Relaxed structures from a DFT study of interstitial H in amorphous In-Si oxide (In:Si = 5:1)

They can include metastable forms and reference structures, such as a clean host or a free molecule. Learned potentials proposed many of the starting structures, and made any amorphous part.

A periodic cell (HIn50O95Si10, charge +1), relaxed in HSE06:
156
Lattice="12.6622 0 0 0 12.6622 0 0 0 12.6622" pbc="T T T"
O 0.421 2.82 0.03
O 7.958 6.168 0.043
Si 11.705 6.553 0.046
O 8.096 2.309 0.099
O 2.861 7.236 0.116
Si 11.459 2.556 0.154
O 0.175 5.402 0.167
O 11.077 0.987 0.319
O 9.224 8.443 0.267
O 5.204 9.37 0.324
O 1.732 9.908 0.255
O 4.883 12.069 0.315
O 1.228 0.095 0.48
O 11.614 10.691 0.544
O 9.036 11.793 0.662
O 5.69 2.525 0.781
In 6.955 11.214 0.753
In 3.998 3.904 0.879
O 5.623 5.286 0.949
In 3.536 10.581 0.966
O 3.064 2.008 1.063
Si 7.161 2.078 1.421
In 0.188 9.118 1.437
O 11.042 6.719 1.526
O 11.159 3.349 1.565
O 2.389 5.084 1.586
Si 2.546 6.721 1.611
O 6.86 0.532 1.784
In 8.92 7.1 1.793
In 10.811 12.255 1.833
In 4.672 0.827 1.933
In 0.491 4.221 1.903
In 1.512 0.915 2.358
O 1.26 7.403 2.353
In 5.487 8.444 2.361
O 6.815 10.123 2.463
O 7.626 3.104 2.555
O 3.78 6.909 2.722
O 7 7.044 2.723
O 3.783 9.629 2.742
O 3.112 12.227 2.697
In 6.699 4.957 2.767
O 4.579 4.378 3.046
H 4.208 5.288 3.006
O 12.358 0.217 3.084
O 9.517 1.289 3.076
O 9.043 5.297 3.149
In 9.795 3.37 3.197
O 1.521 2.853 3.319
O 12.027 9.152 3.274
O 9.587 11.493 3.372
O 12.429 5.149 3.622
In 11.744 7.054 3.562
O 4.969 1.785 3.738
O 9.679 7.788 3.805
Si 8.97 0.184 4.116
In 10.268 9.743 4.31
In 6.856 10.592 4.432
In 3.368 10.783 4.381
In 3.541 3.171 4.453
O 7.422 12.657 4.512
In 2.808 7.035 4.632
O 5.651 8.832 4.614
O 7.016 4.909 4.809
O 11.002 2.967 4.946
In 0.451 3.769 5.019
In 8.517 6.404 4.964
In 11.81 0.401 5.065
O 2.422 4.961 5.159
O 2.344 8.978 5.179
O 11.617 10.964 5.418
O 5.104 11.426 5.393
In 5.628 0.914 5.502
O 8.576 10.109 5.476
O 1.882 11.807 5.524
O 9.774 0.349 5.557
O 0.761 1.544 5.643
O 11.96 7.815 5.641
O 3.366 1.444 5.784
O 4.613 6.739 5.751
In 0.524 9.733 5.814
Si 5.652 7.971 5.972
O 7.118 2.541 6.096
O 4.877 3.834 6.073
Si 6.497 4.059 6.085
Si 2.034 0.636 6.193
O 10.13 5.952 6.285
O 7.215 7.541 6.278
Si 10.966 7.237 6.834
In 9.316 11.366 6.94
In 10.638 3.351 6.955
O 12.62 4.192 6.989
In 3.724 5.267 7.089
O 6.994 4.981 7.273
O 9.976 8.447 7.302
O 5.14 8.836 7.265
O 2.345 6.85 7.411
O 6.03 0.353 7.481
In 5.376 11.02 7.625
O 1.81 0.638 7.814
O 0.891 9.637 7.84
O 11.637 1.678 7.905
In 7.585 1.817 8.024
In 8.034 8.44 7.992
O 7.62 10.476 7.997
In 2.995 8.725 8.053
O 3.351 10.754 8.052
O 10.958 11.038 8.131
O 2.441 3.929 8.158
O 11.872 7.075 8.192
O 8.854 0.241 8.407
In 0.784 2.52 8.425
In 0.797 5.721 8.356
O 9.292 3.258 8.466
In 11.688 9.26 8.978
In 1.671 11.512 9.015
In 10.978 0.173 9.146
O 4.668 5.266 9.084
O 6.31 2.887 9.259
In 6.884 4.982 9.259
O 12.377 4.294 9.623
In 3.822 3.32 9.658
O 8.763 5.705 9.749
O 7.284 7.973 9.808
O 5.631 10.839 9.8
In 7.808 11.506 9.831
In 10.315 4.418 10.116
O 3.544 8.378 10.138
O 0.135 12.55 10.123
O 1.806 2.569 10.281
O 1.625 6.309 10.296
O 10.109 9.015 10.301
O 0.612 9.839 10.368
In 3.771 6.337 10.743
O 9.811 11.994 10.706
O 2.728 12.082 10.836
O 4.377 1.744 10.927
In 4.791 12.351 10.866
O 7.052 0.447 11.003
In 5.842 8.995 11.008
In 8.989 7.343 11.082
In 1.103 4.404 11.245
In 6.393 2.408 11.32
O 6.476 4.494 11.292
In 1.666 8.309 11.335
O 10.561 2.882 11.501
O 10.712 6.113 11.526
O 3.333 4.398 11.553
O 5.618 6.897 11.553
O 7.553 10.307 11.583
In 2.243 1.301 11.828
In 0.45 11.382 11.845
In 9.178 0.774 12.01
In 9.789 10.193 12.053
Si 6.468 5.748 12.322
O 12.473 7.957 12.386

A periodic cell (HIn50O95Si10, charge +1), relaxed in r2SCAN:
156
Lattice="12.6622 0 0 0 12.6622 0 0 0 12.6622" pbc="T T T"
Si 11.684 6.519 0.014
O 2.929 7.211 -0.001
O 8.142 2.36 0.068
O 0.493 2.73 0.055
O 0.087 5.311 0.148
O 7.953 6.125 0.054
Si 11.522 2.501 0.173
O 11.177 0.912 0.315
O 9.102 8.446 0.29
O 5.032 9.417 0.331
O 1.643 9.82 0.272
O 4.925 12.143 0.324
O 1.429 12.544 0.545
O 11.559 10.621 0.639
O 9.027 11.842 0.669
O 5.725 2.567 0.768
In 6.949 11.326 0.766
In 3.95 3.883 0.909
O 5.535 5.334 0.897
In 3.37 10.796 0.857
O 3.068 1.944 1.071
Si 7.218 2.194 1.413
O 2.346 5.133 1.502
Si 2.668 6.727 1.511
O 11.058 6.815 1.498
In 0.078 8.966 1.486
O 11.193 3.29 1.582
O 6.943 0.644 1.827
In 8.873 7.043 1.788
In 0.52 4.196 1.923
In 10.786 12.265 1.879
In 4.743 0.879 1.976
O 1.501 7.538 2.33
In 5.48 8.436 2.256
In 1.543 0.877 2.389
O 7.68 3.332 2.461
O 6.644 10.203 2.453
O 3.916 6.967 2.591
H 2.81 8.943 2.674
O 3.512 9.621 2.671
O 3.198 12.2 2.741
In 6.275 4.965 2.844
O 6.985 6.961 2.788
O 4.419 4.177 2.947
O 12.377 0.159 3.121
O 9.476 1.302 3.092
In 9.782 3.378 3.223
O 1.498 2.804 3.319
O 9.548 5.427 3.349
O 12.023 8.962 3.399
O 9.53 11.489 3.38
O 12.659 5.234 3.645
In 11.392 6.819 3.669
O 5.043 1.705 3.822
O 9.482 7.886 3.791
Si 8.963 0.193 4.153
In 10.238 9.741 4.297
In 3.566 3.123 4.447
In 6.838 10.581 4.449
In 2.762 6.875 4.463
O 5.511 8.864 4.516
In 3.329 10.791 4.468
O 7.426 12.641 4.589
O 7.108 4.78 4.742
O 11.008 2.994 4.959
In 0.454 3.741 5.045
In 8.431 6.399 4.962
In 11.883 0.308 5.14
O 2.339 8.89 5.094
O 2.421 4.882 5.197
O 11.606 10.877 5.448
O 5.086 11.403 5.441
O 8.544 10.078 5.502
O 1.838 11.847 5.52
O 9.816 0.331 5.569
In 5.636 0.897 5.599
O 4.571 6.697 5.638
O 0.771 1.569 5.701
O 11.854 7.635 5.694
In 0.436 9.476 5.721
O 3.381 1.448 5.857
Si 5.546 7.974 5.872
O 4.933 3.821 6.067
Si 6.554 4.024 6.08
Si 2.04 0.643 6.246
O 7.175 2.505 6.153
O 7.119 7.576 6.183
O 10 5.873 6.375
Si 10.864 7.142 6.923
In 9.322 11.344 6.949
In 10.581 3.376 6.964
O 12.581 4.201 7.014
In 3.706 5.245 7.046
O 7.063 5.016 7.216
O 5.059 8.812 7.194
O 9.913 8.406 7.337
O 2.308 6.808 7.386
O 5.993 0.342 7.582
In 5.342 10.986 7.647
O 0.834 9.506 7.773
O 1.792 0.61 7.865
O 11.611 1.655 7.883
In 7.934 8.423 7.935
In 2.93 8.695 8.003
O 7.581 10.474 7.979
O 3.291 10.739 8.012
In 7.578 1.789 8.102
O 2.436 3.899 8.144
O 10.972 11.03 8.151
O 11.772 6.999 8.283
O 8.864 0.208 8.429
In 0.755 2.516 8.435
In 0.774 5.707 8.364
O 9.27 3.223 8.535
O 4.672 5.291 9.034
In 11.657 9.218 8.97
In 1.662 11.485 9.072
In 10.994 0.169 9.173
O 6.236 2.912 9.237
In 6.866 5.013 9.216
In 3.841 3.293 9.622
O 12.371 4.255 9.654
O 8.754 5.722 9.716
O 7.234 8 9.786
O 5.619 10.823 9.796
In 7.816 11.471 9.836
In 10.3 4.407 10.145
O 3.547 8.388 10.096
O 0.149 12.581 10.221
O 1.814 2.526 10.277
O 1.615 6.3 10.286
O 10.092 9.024 10.34
O 0.603 9.866 10.331
In 3.779 6.329 10.716
O 9.829 11.966 10.732
In 4.84 12.383 10.843
O 4.372 1.743 10.949
O 2.784 12.006 10.881
O 7.079 0.476 10.966
In 5.758 9.012 11.022
In 8.933 7.354 11.066
In 1.14 4.375 11.25
In 6.388 2.436 11.324
O 6.472 4.515 11.259
In 1.672 8.318 11.307
O 10.609 2.818 11.515
O 3.347 4.374 11.526
O 10.641 6.096 11.533
O 5.641 6.924 11.535
O 7.498 10.322 11.62
In 2.236 1.248 11.833
In 0.356 11.327 11.909
In 9.227 0.817 11.984
In 9.74 10.186 12.097
Si 6.451 5.748 12.315
O 12.479 7.902 12.329

A periodic cell (HIn50O95Si10, charge +1), relaxed in HSE06:
156
Lattice="12.6622 0 0 0 12.6622 0 0 0 12.6622" pbc="T T T"
O 7.953 6.132 0.034
Si 11.679 6.528 0.011
O 8.12 2.338 0.064
O 0.46 2.776 0.07
Si 11.493 2.549 0.187
O 0.096 5.337 0.154
O 11.127 0.967 0.336
O 9.091 8.455 0.276
O 1.674 9.849 0.285
O 4.929 12.11 0.336
O 5.059 9.372 0.35
O 1.326 12.634 0.496
O 11.577 10.628 0.607
O 9.045 11.837 0.671
O 5.714 2.55 0.762
In 6.975 11.335 0.787
In 3.949 3.891 0.904
O 5.546 5.319 0.874
In 3.437 10.722 0.884
O 3.07 1.949 1.055
Si 7.201 2.183 1.41
O 2.354 5.144 1.514
Si 2.682 6.736 1.51
O 11.005 6.77 1.474
In 0.107 8.986 1.489
O 11.177 3.327 1.6
O 6.926 0.638 1.833
In 8.856 7.047 1.768
In 0.521 4.208 1.917
In 10.815 12.26 1.852
In 4.724 0.871 1.957
In 1.54 0.887 2.347
O 1.538 7.572 2.321
In 5.512 8.432 2.284
O 7.669 3.316 2.456
O 6.647 10.22 2.466
O 3.934 6.965 2.587
O 6.976 6.949 2.745
H 2.85 8.933 2.714
O 3.551 9.609 2.714
O 3.167 12.178 2.689
In 6.286 4.958 2.821
O 4.444 4.149 2.931
O 12.422 0.084 3.085
O 9.505 1.301 3.119
In 9.768 3.381 3.23
O 1.479 2.796 3.315
O 9.511 5.426 3.349
O 11.969 8.883 3.343
O 9.602 11.48 3.377
O 12.659 5.24 3.627
In 11.343 6.779 3.632
O 4.985 1.657 3.817
O 9.443 7.87 3.793
Si 9.047 0.174 4.176
In 10.233 9.702 4.286
In 3.552 3.14 4.432
In 2.808 6.868 4.449
O 5.571 8.852 4.533
In 6.846 10.597 4.457
In 3.292 10.826 4.464
O 7.51 12.633 4.639
O 7.078 4.801 4.737
O 10.954 3.136 4.975
In 0.41 3.745 5.032
In 8.423 6.39 4.979
In 12.03 0.073 5.104
O 2.334 8.879 5.052
O 2.419 4.903 5.18
O 11.674 10.721 5.425
O 5.071 11.407 5.409
O 8.558 10.096 5.495
O 1.816 11.916 5.492
O 9.956 0.269 5.557
In 5.645 0.892 5.571
O 0.69 1.558 5.711
O 4.568 6.721 5.671
O 11.81 7.572 5.677
In 0.439 9.296 5.75
O 3.338 1.512 5.853
Si 5.558 7.985 5.898
O 4.907 3.845 6.044
O 7.133 2.513 6.139
Si 6.523 4.034 6.067
Si 2.012 0.704 6.244
O 7.12 7.57 6.226
O 9.939 5.89 6.416
Si 10.832 7.135 6.937
In 10.597 3.355 6.982
O 12.597 4.196 7.017
In 9.299 11.356 6.953
In 3.69 5.242 7.054
O 7.025 5.006 7.215
O 5.055 8.841 7.199
O 2.317 6.808 7.423
O 9.914 8.416 7.361
O 5.987 0.333 7.54
In 5.322 10.999 7.653
O 0.833 9.438 7.775
O 1.786 0.64 7.861
In 7.939 8.446 7.946
O 11.599 1.716 8.008
O 7.575 10.488 7.989
O 3.272 10.734 8.011
In 7.576 1.795 8.072
In 2.932 8.69 8.052
O 10.963 11.038 8.125
O 2.437 3.903 8.164
O 11.768 7.001 8.271
O 8.846 0.217 8.41
In 0.764 5.721 8.371
In 0.754 2.549 8.456
O 9.252 3.248 8.514
O 4.674 5.264 9.044
In 11.672 9.239 8.968
In 1.693 11.525 9.084
In 10.989 0.154 9.169
O 6.271 2.885 9.242
In 6.885 4.959 9.209
In 3.817 3.312 9.648
O 12.368 4.29 9.66
O 8.737 5.717 9.739
O 7.293 8.075 9.817
O 5.602 10.828 9.805
In 7.795 11.49 9.84
In 10.296 4.418 10.135
O 3.546 8.379 10.11
O 0.139 12.526 10.193
O 1.794 2.547 10.3
O 1.62 6.305 10.292
O 0.646 9.851 10.328
O 10.145 9.035 10.362
In 3.785 6.328 10.709
O 9.799 11.994 10.722
O 4.372 1.753 10.931
O 2.794 12.044 10.875
In 4.847 12.389 10.869
O 7.043 0.467 10.975
In 5.798 9.017 11.042
In 8.956 7.363 11.06
In 6.383 2.431 11.319
In 1.124 4.397 11.257
O 6.477 4.502 11.251
In 1.673 8.304 11.319
O 10.587 2.87 11.533
O 3.332 4.387 11.535
O 10.67 6.123 11.498
O 5.653 6.915 11.501
O 7.492 10.357 11.634
In 2.236 1.264 11.825
In 0.39 11.312 11.893
In 9.223 0.816 12
In 9.745 10.19 12.092
Si 6.457 5.744 12.292
O 12.49 7.911 12.366
O 2.936 7.212 12.659

A periodic cell (HIn50O95Si10, charge -1), relaxed in r2SCAN:
156
Lattice="12.6622 0 0 0 12.6622 0 0 0 12.6622" pbc="T T T"
O 8.153 2.379 0.045
O 7.967 6.146 0.007
O 2.946 7.207 0.002
O 0.46 2.772 0.054
Si 11.704 6.538 0.053
Si 11.496 2.536 0.186
O 0.121 5.335 0.159
O 9.181 8.432 0.302
O 5.132 9.319 0.334
O 1.76 9.869 0.308
O 4.919 12.027 0.349
O 11.104 0.969 0.372
O 1.167 0.039 0.515
O 11.635 10.644 0.638
O 5.72 2.518 0.696
In 6.999 11.312 0.742
O 9.074 11.807 0.696
In 3.961 3.851 0.846
O 5.583 5.254 0.825
O 3.067 1.917 0.997
In 3.537 10.552 1.096
Si 7.21 2.19 1.371
O 2.379 5.108 1.476
O 10.984 6.611 1.508
Si 2.747 6.69 1.509
O 11.17 3.339 1.583
In 0.284 9.082 1.597
O 6.944 0.635 1.776
In 8.907 7.032 1.793
In 4.718 0.855 1.896
In 0.521 4.218 1.937
In 10.841 12.233 1.903
In 5.644 8.414 2.225
In 1.486 0.88 2.359
O 7.657 3.31 2.441
O 1.642 7.513 2.429
O 6.814 10.157 2.428
O 4.101 6.875 2.462
O 3.134 12.168 2.644
O 7.033 6.898 2.717
In 6.258 4.954 2.805
O 4.473 4.031 2.877
O 3.809 9.52 2.927
O 9.454 1.298 3.093
O 12.328 0.253 3.194
In 9.797 3.346 3.227
O 11.781 8.875 3.2
O 1.471 2.78 3.255
O 9.558 5.36 3.449
O 9.54 11.483 3.402
O 12.574 5.171 3.666
In 11.382 6.812 3.679
O 4.924 1.557 3.796
H 1.217 10.219 3.831
O 9.42 7.84 3.855
Si 8.919 0.178 4.13
In 3.145 7.742 4.13
In 10.235 9.71 4.349
In 3.576 3.078 4.433
In 6.831 10.555 4.436
In 3.263 10.924 4.434
O 7.366 12.613 4.49
O 5.743 8.733 4.56
O 7.067 4.796 4.715
O 11.047 2.866 4.999
In 8.47 6.332 5.031
In 0.515 3.746 5.071
In 11.751 0.577 5.186
O 2.421 4.581 5.281
O 5.088 11.364 5.438
O 8.526 10.07 5.534
O 11.504 11.039 5.462
O 9.671 0.389 5.59
In 5.628 0.845 5.578
O 4.527 6.767 5.61
O 11.849 7.832 5.635
O 2.612 9.068 5.595
O 0.826 1.628 5.745
In 0.569 9.881 5.652
O 1.88 11.904 5.684
Si 5.637 7.915 5.947
O 3.45 1.444 5.95
O 7.176 2.441 6.047
Si 6.585 3.977 6.04
O 4.975 3.832 6.083
Si 2.073 0.716 6.337
O 7.158 7.41 6.332
O 10.127 5.915 6.378
In 3.611 5.246 6.911
Si 10.946 7.244 6.877
In 9.358 11.357 6.938
In 10.598 3.446 6.98
O 12.561 4.242 7.035
O 7.28 4.842 7.184
O 5.184 8.806 7.243
O 9.942 8.444 7.352
O 2.348 6.802 7.546
O 6.056 0.32 7.553
In 5.39 10.982 7.654
O 11.613 1.642 7.824
In 2.942 8.755 7.846
O 0.834 9.715 7.754
O 1.818 0.694 7.951
In 7.62 1.792 8.022
In 7.979 8.456 7.96
O 7.621 10.496 8.01
O 3.366 10.773 8.106
O 2.406 3.938 8.188
O 11.866 7.104 8.232
O 10.956 11.054 8.188
In 0.73 2.558 8.444
In 0.782 5.724 8.401
O 8.876 0.223 8.456
O 9.308 3.212 8.55
O 4.72 5.256 8.949
In 11.69 9.257 8.957
In 1.641 11.483 9.026
In 10.98 0.2 9.183
O 6.273 2.872 9.187
In 6.892 4.985 9.16
In 3.846 3.28 9.579
O 12.365 4.275 9.665
O 8.77 5.741 9.702
O 7.279 8.018 9.802
O 5.645 10.829 9.825
In 7.834 11.473 9.871
O 3.582 8.395 10.086
In 10.304 4.436 10.167
O 0.129 12.552 10.19
O 1.79 2.55 10.289
O 1.601 6.31 10.336
O 10.139 9.036 10.348
O 0.621 9.809 10.363
In 3.79 6.325 10.59
O 9.841 11.975 10.754
O 4.376 1.701 10.879
O 2.694 12.013 10.89
In 4.755 12.316 10.886
In 5.759 8.975 10.985
O 7.082 0.418 11.063
In 8.966 7.376 11.07
O 6.554 4.469 11.204
In 6.396 2.388 11.262
In 1.152 4.387 11.269
In 1.702 8.298 11.337
O 10.611 2.852 11.512
O 3.383 4.381 11.467
O 10.731 6.172 11.482
O 5.648 6.863 11.463
O 7.545 10.278 11.625
In 2.16 1.247 11.815
In 0.432 11.305 11.886
In 9.217 0.794 12.027
In 9.817 10.178 12.12
Si 6.483 5.709 12.25
O 12.539 7.928 12.506

A periodic cell (HIn50O95Si10, charge -1), relaxed in HSE06:
156
Lattice="12.6622 0 0 0 12.6622 0 0 0 12.6622" pbc="T T T"
O 8.137 2.364 0.032
O 2.934 7.205 0.016
O 0.445 2.785 0.067
Si 11.69 6.531 0.06
Si 11.483 2.558 0.2
O 0.111 5.333 0.174
O 9.171 8.44 0.284
O 5.127 9.311 0.337
O 1.769 9.872 0.326
O 11.073 0.994 0.38
O 4.919 12.02 0.361
O 1.157 0.056 0.484
O 11.642 10.65 0.611
O 5.713 2.517 0.692
O 9.077 11.799 0.696
O 5.578 5.255 0.819
In 7.003 11.316 0.753
In 3.955 3.864 0.855
O 3.076 1.92 0.98
In 3.547 10.544 1.102
Si 7.2 2.191 1.363
O 2.378 5.117 1.503
O 10.937 6.573 1.495
Si 2.747 6.698 1.524
O 11.171 3.343 1.607
In 0.295 9.079 1.601
O 6.936 0.639 1.768
In 8.889 7.063 1.777
In 4.714 0.858 1.889
In 0.518 4.226 1.95
In 10.851 12.218 1.876
In 5.647 8.418 2.221
In 1.492 0.887 2.325
O 7.659 3.309 2.425
O 1.659 7.53 2.447
O 6.804 10.163 2.43
O 4.102 6.895 2.469
O 3.124 12.171 2.633
O 7.021 6.896 2.676
In 6.27 4.949 2.792
O 4.489 4.021 2.875
O 3.821 9.541 2.935
O 12.346 0.233 3.143
O 9.458 1.298 3.112
O 11.721 8.833 3.125
O 1.459 2.769 3.241
In 9.801 3.338 3.239
O 9.586 11.48 3.401
O 9.561 5.338 3.487
O 12.578 5.182 3.678
In 11.342 6.791 3.667
O 4.914 1.54 3.791
O 9.392 7.834 3.841
H 1.195 10.164 3.843
Si 8.945 0.16 4.134
In 3.156 7.782 4.123
In 3.587 3.076 4.429
In 10.266 9.687 4.357
In 6.848 10.543 4.437
In 3.282 10.942 4.433
O 7.394 12.595 4.493
O 5.752 8.731 4.56
O 7.054 4.815 4.713
O 11.061 2.848 5.002
In 8.473 6.331 5.04
In 11.77 0.522 5.114
In 0.507 3.731 5.066
O 2.412 4.53 5.3
O 11.54 11.033 5.437
O 5.105 11.362 5.424
O 8.553 10.085 5.521
O 9.706 0.368 5.589
In 5.64 0.837 5.557
O 4.508 6.786 5.621
O 11.777 7.931 5.61
O 2.63 9.08 5.602
O 0.794 1.593 5.74
In 0.593 9.894 5.679
O 1.893 11.9 5.672
O 3.434 1.442 5.927
Si 5.631 7.92 5.948
O 7.158 2.457 6.045
Si 6.571 3.992 6.036
O 4.964 3.848 6.071
Si 2.064 0.714 6.326
O 7.154 7.422 6.331
O 10.126 5.979 6.361
In 3.593 5.234 6.909
Si 10.924 7.301 6.868
In 9.345 11.354 6.946
In 10.645 3.364 6.991
O 12.568 4.223 7.035
O 7.242 4.863 7.183
O 5.192 8.817 7.242
O 9.916 8.46 7.413
O 6.067 0.314 7.52
O 2.354 6.792 7.564
In 5.387 10.992 7.657
O 0.851 9.732 7.769
O 1.822 0.693 7.939
O 11.633 1.656 7.929
In 2.951 8.747 7.853
In 7.637 1.784 7.995
In 7.945 8.464 7.963
O 7.612 10.503 8.016
O 3.377 10.758 8.11
O 2.401 3.937 8.207
O 11.897 7.147 8.183
O 10.946 11.041 8.177
O 8.877 0.219 8.448
In 0.768 5.73 8.4
In 0.751 2.562 8.458
O 9.318 3.229 8.513
O 4.716 5.214 8.971
In 11.704 9.269 8.971
In 1.669 11.486 9.026
In 10.987 0.164 9.191
O 6.358 2.847 9.202
In 6.906 4.935 9.164
In 3.809 3.303 9.618
O 12.363 4.301 9.666
O 8.756 5.719 9.732
O 7.311 8.063 9.827
O 5.636 10.834 9.834
In 7.817 11.483 9.876
O 3.575 8.375 10.085
In 10.305 4.435 10.158
O 0.133 12.486 10.177
O 1.771 2.557 10.312
O 1.601 6.302 10.337
O 10.183 9.036 10.378
O 0.644 9.779 10.377
In 3.789 6.321 10.583
O 9.816 11.993 10.752
O 4.388 1.716 10.851
O 2.72 12.041 10.878
In 4.777 12.33 10.904
In 5.77 8.98 10.996
O 7.051 0.408 11.07
In 8.98 7.375 11.063
O 6.529 4.468 11.206
In 6.398 2.388 11.26
In 1.127 4.398 11.278
In 1.699 8.272 11.347
O 5.637 6.865 11.45
O 10.604 2.891 11.533
O 3.353 4.393 11.487
O 10.743 6.181 11.469
O 7.536 10.303 11.635
In 2.169 1.249 11.81
In 0.459 11.283 11.882
In 9.207 0.786 12.045
In 9.816 10.18 12.116
Si 6.472 5.716 12.24
O 12.543 7.911 12.538
O 7.95 6.163 12.655

A periodic cell (HIn50O95Si10, charge -1), relaxed in r2SCAN:
156
Lattice="12.6622 0 0 0 12.6622 0 0 0 12.6622" pbc="T T T"
O 0.442 2.746 0.011
O 7.906 6.288 0.022
O 8.142 2.349 0.116
Si 11.474 2.507 0.133
O 0.09 5.308 0.082
O 1.675 9.875 0.224
O 11.117 0.933 0.328
O 9.384 8.4 0.291
O 5.084 9.386 0.302
O 4.876 12.086 0.334
O 1.302 12.659 0.54
O 11.577 10.705 0.593
O 9.018 11.805 0.706
O 5.709 2.528 0.753
In 6.923 11.247 0.766
In 3.975 3.907 0.939
O 5.571 5.313 0.895
In 3.43 10.653 0.997
O 3.062 1.978 1.052
Si 7.181 2.129 1.427
O 2.334 5.107 1.45
In 0.074 9.088 1.382
O 11.133 3.339 1.512
O 10.997 6.62 1.456
Si 2.57 6.729 1.471
O 6.898 0.572 1.788
In 8.798 7.189 1.845
In 4.694 0.854 1.946
In 0.512 4.177 1.871
In 10.791 12.265 1.912
O 1.171 7.382 1.985
H 11.011 5.864 2.076
In 5.373 8.427 2.321
In 1.503 0.898 2.4
O 6.764 10.082 2.431
O 7.613 3.198 2.542
O 3.732 7.007 2.593
O 6.874 6.985 2.731
O 3.136 12.253 2.747
In 6.38 4.955 2.849
O 3.686 9.659 2.767
O 4.496 4.181 2.961
O 9.493 1.266 3.081
O 9.254 5.366 3.115
O 12.328 0.279 3.156
O 1.471 2.834 3.25
In 9.757 3.377 3.182
O 12.194 9.128 3.341
O 9.606 11.437 3.446
O 12.348 5.146 3.547
O 9.349 8.007 3.72
O 5.056 1.662 3.794
In 0.157 7.154 3.994
Si 8.973 0.147 4.137
In 10.404 9.635 4.404
In 6.967 10.477 4.419
In 3.468 10.808 4.448
In 3.648 3.109 4.464
O 7.424 12.575 4.496
In 2.793 7.05 4.645
O 5.615 8.822 4.584
O 7.154 4.851 4.785
O 11.027 2.899 4.935
In 8.605 6.423 4.871
In 0.511 3.781 4.987
In 11.768 0.606 5.156
O 2.464 4.665 5.281
O 11.637 11.102 5.443
O 2.548 9.159 5.53
O 5.216 11.381 5.458
O 1.905 11.876 5.524
O 9.711 0.391 5.598
In 5.717 0.862 5.556
O 8.641 10.046 5.561
O 0.859 1.634 5.67
O 4.617 6.69 5.696
O 11.712 8.079 5.701
O 3.47 1.412 5.881
Si 5.652 7.927 5.922
In 0.644 10.02 5.864
O 7.255 2.496 6.092
O 5.019 3.804 6.097
Si 6.635 4.025 6.084
Si 2.087 0.679 6.237
O 7.209 7.481 6.212
O 10.136 5.96 6.326
In 10.617 3.433 6.928
Si 10.892 7.286 6.901
O 12.589 4.236 6.959
In 3.713 5.184 7.03
In 9.345 11.378 6.956
O 7.181 4.916 7.276
O 5.211 8.785 7.258
O 2.374 6.802 7.413
O 9.894 8.418 7.505
O 6.063 0.372 7.563
In 5.413 11.012 7.64
O 1.799 0.63 7.848
O 11.629 1.631 7.759
In 7.893 8.441 7.942
In 2.994 8.758 7.87
O 0.887 9.697 7.89
O 7.606 10.504 8.005
In 7.611 1.823 8.068
O 3.385 10.8 8.065
O 2.425 3.904 8.184
O 11.897 7.099 8.186
O 10.988 11.065 8.155
In 0.802 5.711 8.331
In 0.757 2.511 8.399
O 8.878 0.237 8.462
O 9.335 3.209 8.502
O 4.68 5.255 9.027
In 11.645 9.261 8.992
In 1.668 11.495 9.05
In 10.979 0.217 9.159
In 6.85 5.029 9.247
O 6.274 2.896 9.261
In 3.847 3.271 9.633
O 12.367 4.238 9.596
O 8.752 5.726 9.703
O 7.223 7.986 9.798
O 5.649 10.83 9.819
In 7.83 11.468 9.87
O 3.524 8.392 10.049
In 10.289 4.395 10.101
O 0.135 12.625 10.162
O 1.807 2.508 10.263
O 1.573 6.297 10.278
O 10.06 9.057 10.325
O 0.54 9.873 10.388
In 3.729 6.328 10.667
O 9.84 11.974 10.741
O 4.381 1.707 10.936
O 2.716 12.035 10.871
In 4.783 12.33 10.874
O 7.088 0.441 11.036
In 5.734 8.978 10.997
In 8.948 7.372 11.054
In 1.14 4.352 11.208
In 6.395 2.411 11.332
O 6.554 4.495 11.29
In 1.657 8.334 11.288
O 10.656 6.076 11.445
O 10.582 2.801 11.456
O 3.352 4.362 11.506
O 5.587 6.872 11.474
O 7.537 10.26 11.631
In 2.233 1.277 11.852
In 0.391 11.401 11.868
In 9.181 0.776 12.025
In 9.764 10.201 12.099
Si 6.443 5.766 12.3
O 12.378 7.927 12.293
Si 11.684 6.498 12.591
O 2.907 7.211 12.622
